AlN(0001) with 0.75 ML NH₂ + 0.25 ML NH₃ on the surface Al atoms, reaction Ru(dmbd)(CO)3 → Ru(dmbd)(CO)2* + CO (Ru(dmbd)(CO)3 = tricarbonyl(2,3-dimethylbutadiene)ruthenium), 1.00 nm² supercell; r2SCAN+rVV10 (remark: the polar slab has an unscreened field; the saddle may be that of another motion); Ru-N distance at the transition state (a bond that the reaction forms): 3.39 Å; Ru-C distance at the transition state (a bond that the reaction breaks): 3.26 Å; lower bound on the transition state's imaginary frequency: 43 cm-1; zero-point correction to the transition-state energy (relative to the separated reactants): -0.06 eV